First-principles data

Formula, Symmetry, System, Theory, E_vac − E_F [eV]
TiNb2Ru3, P-3m1, "(10-10) surface, 7.6 Å film", r2SCAN, 3.86
tetragonal Sr2MgIn2 (100) surface, "P4/mbm, No. 127", 11.9 Å thick layer, r2SCAN, 2.54
orthorhombic Ti2NbCo3 (001) surface, "Imma, No. 74", 11.7 Å thick layer, r2SCAN, 4.26
MnFe3Ni, I4mm, "(110) surface, 9.8 Å film", r2SCAN, 4.42